Hg on Mg's site in MgO [Fm-3m] (in its lowest form at each charge) was studied in DD-r2SCAN (remark: not checked against measurements), where its ε(1+/0) − E_v equals 1.94 eV, its rate of change with pressure of E_T − E_V for the (+1/0) level equals 10 meV/GPa and its rate of change with pressure of E_C − E_T for the (+1/0) level equals 55 meV/GPa.

Within r2SCAN+rVV10 with HSE06 band edges, tantalum at the hafnium position (TaHf) in 1T-HfS₂ (remark: this method missed its lab check) is found to have a maximum stable charge state of 1 e and a lowest stable charge state of -1 e.

CHNH* → CH* + NH* on the Si-terminated C49-TiSi₂(021) surface (a < c < b) was studied in RPBE//rev-vdW-DF2, where its barrier height from the adsorbed reactant to the transition state equals 0.82 eV.

The ligand transfer F* + BBr3 → Br* + BFBr2, which hands Br to a top Si atom (originally bonded to 3 O and 1 F) on α-cristobalite SiO2(101) with 4.9 F per nm² (1.63 nm² cell) was studied in HSE06-D3(BJ)//r2SCAN+rVV10 (remark: r2SCAN+rVV10 missed its lab check on barriers), where its energy barrier from the adsorbed state equals 1.41 eV, its energy of the transition state relative to the isolated reactants equals 0.98 eV, its E_a,rev (from the adsorbed products) equals 1.52 eV and its overall barrier including desorption (largest rise from any state to a later one) equals 1.41 eV.

the gas-phase electron-impact dissociative ionization e + TaOBr₂ → TaOBr⁺ + Br + 2e was studied in PBE0-D3(BJ)//ωB97X-D3(BJ) (remark: not checked against measurements), where its 0 K thermochemical threshold energy equals 12.39 eV.

Within r2SCAN-D4//ωB97X-D3(BJ), the process e⁻ + TiCl₃(NSi₂H₆) → TiCl₃⁻ + NSi₂H₆ (DEA, gas phase) (remark: not checked against measurements) is found to have a 0 K thermochemical threshold energy of 1.98 eV.

A vacancy of Zr in HfZrO4 [Pc] (polar orthorhombic phase, Hf and Zr in alternate (001) planes, charge -3, spin 1/2, about C1 symmetry, nucleus: Zr with 7 O at 2.01 to 2.28 Å, 2.13 Å from the atom with the most spin) was studied in r2SCAN on HSE06 geometries (remark: this charge is never the stable one), where its ⁹¹Zr nuclear quadrupole coupling constant (NQCC) equals 28.8 MHz and its spin-up minus spin-down electron count in the atom's Voronoi cell equals -0.013 electrons.

gaseous TiCl4(SMe2) (name: tetrachloro(dimethyl sulfide)titanium) was studied in ωB97M-V//ωB97X-D3(BJ), where its energy change on geometry relaxation after vertical ionization of the neutral (cation breaks into loosely associated fragments) equals -1.01 eV and its energy change on structural relaxation of the anion after vertical electron attachment equals -0.52 eV.

The band of the bend of OH bonded to Ge (3 modes per cell) at the reacting site before the step O-H* + MoO2Cl2 → O-MoO2Cl* + HCl on Ge(100)-(2×1), with one OH and one H on each dimer, and every OH on the same side of the row (1.3 nm² cell) was studied in rev-vdW-DF2, where its harmonic vibrational frequency (intensity-weighted average) equals 917 cm⁻¹.

Within LAK on r2SCAN geometries, the nearest metal to an H on metal at an O vacancy holding one H (charge +1) in a-InGaZnO₄ cooled at a rate of 3 × 10¹² K/s (remark: such values missed their lab check; a learned potential made the glass; some sites include a lasting rearrangement of the glass) is found to have a mean abs(C_Q) of ⁶⁷Zn for 7 sites with Zn as that atom of 22.6 MHz, a 7-site minimum of the magnitude of C_Q = eQV_zz/h for Zn-67 where the atom in question is Zn of 9.7 MHz, a maximum absolute nuclear quadrupole coupling constant C_Q of zinc-67 among 7 sites where that atom is zinc of 30.2 MHz and a variability (1 SD) in the magnitude of the ⁶⁷Zn QCC (C_Q) across 7 Zn-occupied sites of 7.0 MHz.

the dissociation of gas-phase SnCl₂(NH₃) on electron capture into neutral Cl and a loose fragment complex of overall formula SnCl(NH₃)⁻ was studied in ωB97M-V//ωB97X-D3(BJ) (remark: not checked against measurements), where its 0 K thermochemical threshold energy equals 3.28 eV.

Within r²SCAN, an O atom (bonded to 2 In and 1 Ga; to 2 In, 1 Ga and 1 Zn without the defect; 2.85 Å from the defect) at interstitial H (charge +1; as a hydroxyl; nearest metals Zn at 2.4 Å, Zn at 2.5 Å, Ga at 2.6 Å, Zn at 2.7 Å and In at 2.7 Å) in amorphous 1:3:2 indium-gallium-zinc oxide (remark: such values missed their lab check; a learned potential made the glass) is found to have a ¹⁷O C_Q of 3.80 MHz and a η_Q of 0.49.

Within r2SCAN+rVV10, a substrate-free film of 5 cation layers cut parallel to (101̄0) from a wurtzite-type AlN crystal (P63mc) (clean surface) (remark: this method missed its lab check) is found to have an interlayer relaxation between cation layers 1 and 2 relative to the bulk (numbered from the surface, averaged over both faces) of -2.2 % and an interlayer relaxation between cation layers 2 and 3 relative to the bulk (numbered from the surface, averaged over both faces) of -1.0 %.

Within rev-vdW-DF2, the HfSe₂ monolayer supported on a polar α-In₂Se₃-like In₂S₃ monolayer ((1×1) on (1×1), polar sheet strained to be commensurate, on flipping its out-of-plane polarisation from away to towards HfSe₂) (remark: not checked against measurements; rough, as the gap is nearly or fully closed) is found to have a ΔE of 0.84 meV/Å^2, a variation of the valence band offset (VBO), taken as the edge of HfSe₂ minus that of the polar layer of -1.415 eV, a change in conduction band offset (HfSe₂ CBM minus polar-layer CBM) of -1.299 eV and an atom-averaged electrostatic potential shift, HfSe₂ minus polar layer of 1.372 V.

the splitting of Si(OH)F₂-OSi(OH)₃ (model cluster for SiO₂) at its Si–O bond by the HF₂⁻ anion together with the NH₄⁺ cation in aqueous medium (1 M pre-complexed etchant, +3 explicit H2O, associative route) was studied in PBE0-D3(BJ)/SMD//B3LYP-D4 (remark: this method missed its lab check; the change with temperature is unreliable), where its log10(k_Eyring/s⁻¹) per bond at 80 °C with 1 mol/L pre-associated etchant equals 5.8.

Within r2SCAN+rVV10//rev-vdW-DF2, N₂H₄(a) → 2 NH₂(a) over Rh(111) (remark: the same calculation in rev-vdW-DF2 missed its lab check; the slab's lower magnetic state isn't used) is found to have a barrier height from the adsorbed reactant to the transition state of 0.49 eV and an E_TS relative to the gas-phase reactant of -1.28 eV.

the (CH₃)₃CN* + O* → CH₃C(CH₂)(CH₃)N* + OH* step on the (110) surface of Mo was studied in rev-vdW-DF2, where its C-H separation at the saddle point for the dissociating bond equals 1.58 Å, its hydrogen-oxygen distance in the activated complex (bond being formed) equals 1.12 Å, its imaginary frequency of the transition state (magnitude, rigid slab) equals 791 cm⁻¹, its net atomic Bader charges summed over the adsorbate in the transition state equals -1.95 e and its zero-point energy contribution to the forward activation barrier equals -0.14 eV.

the electron-impact fragmentation of BOF gas into the cation BF⁺ and the atomic anion O⁻ was studied in ωB97M-V//ωB97X-D3(BJ) (remark: not checked against measurements), where its 0 K thermochemical threshold energy equals 16.97 eV.

isolated Sn atom on substrate-free single-layer h-BN with a 21.8° misorientation tilt boundary of pentagons and heptagons having homonuclear N-N bonds (adsorption from the upper side, relaxed) was studied in r2SCAN+rVV10, where its net atomic charge of Sn from Bader analysis equals 1.23 e, its Hirshfeld-partitioned spin magnetization on Sn equals 0.00 Bohr magnetons, its total spin moment of the cell equals 0 Bohr magnetons and its closest Sn–N distance equals 2.06 Å.

Within PBEsol, polar orthorhombic (Pca21) Hf0.5Zr0.5O2 with Mg on 9.38% of the cation sites and compensating vacancies on 4.69% of the O sites (stress-free, one quasi-random Zr15Hf14Mg3O61 cell, single domain, axis 1 the long one and 3 along the polarization as counted from fluorite) (remark: not checked against measurements) is found to have an elastic stiffness constant C11 of 307 GPa, an elastic stiffness constant C22 of 355 GPa, an elastic stiffness constant C33 of 353 GPa, an elastic stiffness constant C23 of 119 GPa, an elastic stiffness constant C13 of 101 GPa and an elastic stiffness constant C12 of 128 GPa.

the reaction CNC(CH3)NC* → CH3CNC* + CN* on Ru(10-15) was studied in optB88-vdW//rev-vdW-DF2 (remark: the same calculation in rev-vdW-DF2 missed its lab check), where its barrier height from the adsorbed reactant to the transition state equals 0.58 eV.

Ir(211) bearing an acac adlayer (1.82 nm² cell, acac: acetylacetonate) was studied in r2SCAN+rVV10//rev-vdW-DF2 (remark: not checked against measurements), where its integral formation energy per adsorbate at 0.5 nm⁻² coverage, vs. CH₄(g), H₂O(g) and H₂(g) equals 3.49 eV, its integral formation energy per adsorbate at 1.1 nm⁻² coverage, vs. CH₄(g), H₂O(g) and H₂(g) equals 3.52 eV, its integral formation energy per adsorbate at 1.6 nm⁻² coverage, vs. CH₄(g), H₂O(g) and H₂(g) equals 3.66 eV, its integral formation energy per adsorbate at 2.2 nm⁻² coverage, vs. CH₄(g), H₂O(g) and H₂(g) equals 3.69 eV, its integral formation energy per adsorbate at 2.7 nm⁻² coverage, vs. CH₄(g), H₂O(g) and H₂(g) equals 4.10 eV and its integral formation energy per adsorbate at 4.4 nm⁻² coverage, vs. CH₄(g), H₂O(g) and H₂(g) equals 4.91 eV.

Within rev-vdW-DF2, gaseous CoC4O4, the monomer of Co2(CO)8 (from the crystal with space group P21/m, 4 formula units per primitive cell) is found to have a total dipole moment of 0.00 D and a lowest harmonic wavenumber of 43 cm⁻¹.

Within B2GP-PLYP-D3(BJ)//ωB97X-D3(BJ), the gas-phase ion-pair formation e⁻ + SiH2(NHtBu) → SiH(NHtBu)⁺ + H⁻ + e⁻ (remark: not checked against measurements) is found to have a 0 K thermochemical threshold energy of 9.43 eV.

Within r2SCAN-D4/SMD//B3LYP-D4, the aqueous cleavage of the Ge-S bond of Ge(OH)3-SGeH3 (a cluster model of sulfur-passivated germanium) by water (3 further explicit waters, in pure water, associative path) (remark: this method missed its lab check) is found to have a G_rel of the reactant complex (RC) at 25 °C, with the infinitely separated reactants set to zero of 8.1 kJ mol⁻¹, a ΔG_TS1 vs. isolated reactants (Ge–O bond making plus 2 H transfers, T = 25 °C) of 50.6 kJ mol⁻¹, a Gibbs free energy of the intermediate (adduct) relative to the separated reactants at 25 °C of 53.8 kJ mol⁻¹, a ΔG(isolated reactants → transition state 2) for cleavage of the Ge–S bond at 25 °C of 75.8 kJ mol⁻¹ and a product-complex free energy at 25 °C, referenced to the free reactants of 27.9 kJ mol⁻¹.

Within HSE06 on r2SCAN geometries, β-Ga₂O₃ (space group C2/m) doped with 9.5×10²⁰ cm⁻³ H substituting for 1.67% of the O (ordered array of neutral impurities, 3 nearest-neighbor Ga of which 1 tetrahedral, pure host's r2SCAN lattice, local symmetry C_s, spin-orbit coupling neglected) (remark: this method missed its lab check; another form is close in energy, and other methods may prefer it) is found to have a Burstein–Moss shift of the undoped host at the same electron concentration in the rigid-band approximation of 1.058 eV, an optical effective mass of the undoped host in the rigid-band approximation at the same electron concentration of 0.413 m0 and an unscreened plasma energy of the undoped host in the rigid-band approximation at the same electron concentration of 1.78 eV.

CH₃C(C)OH adsorbate on Ru/Si-terminated RuSi(110) in the CsCl structure was studied in optB88-vdW//rev-vdW-DF2 (remark: the same calculation in rev-vdW-DF2 missed its lab check), where its formation energy referenced to gas-phase CH₄, H₂O and H₂ equals 3.09 eV.

the aqueous cleavage of the Si-N bond of Si(OH)3-N(SiH3)2 (a cluster model of silicon nitride) by water (helped by ethylenediamine) (3 further explicit waters, etchant at 1 mol/L, associative path) was studied in r2SCAN-D4/SMD//B3LYP-D4 (remark: this method missed its lab check; in ωB97M-V/SMD it lies below a neighboring minimum, so is no barrier from that side), where its Gibbs free energy of TS3 (Si-N bond cleavage and H transfer) relative to the separated reactants at 25 °C equals 47.8 kJ mol⁻¹.

the reaction AlClF2* → AlClF* + F* on Al/Rh-terminated RhAl(110) was studied in r2SCAN+rVV10//rev-vdW-DF2 (remark: the same calculation in rev-vdW-DF2 missed its lab check), where its barrier height from the adsorbed reactant to the transition state equals 0.71 eV and its E_TS relative to the gas-phase reactant equals -1.58 eV.

Within scalar-relativistic LDA, a free pair of neutral oxygen and lanthanum atoms (classical trajectories on the repulsive branch of the lowest potential curve found, at the stated c.m. energy) (remark: not checked against measurements) is found to have a σ_m at 100 eV of 2.93 Å², a σ_m at 300 eV of 1.87 Å² and a σ_m at 1000 eV of 0.925 Å².

the reaction Os(OH)₃⁺(g) → Os(OH)₂(g) + OH⁺(g) was studied in ωB97M-V//ωB97X-D3(BJ) (remark: not checked against measurements; includes a large, rough spin-orbit shift; a ground state's spin is unsure), where its D(0 K) equals 8.49 eV.

A pair of substitutional silicon (replacing copper) and interstitial oxygen atoms in Cu [Fm3̄m] (supercell: 108 sites, separation: 1.67 Å, shared host neighbors: none, Cu neighbors of O: 4) was studied in RPBE on rescaled r2SCAN geometries (remark: not checked against measurements), where its binding energy E_b (positive values indicate an attractive interaction) equals 0.758 eV.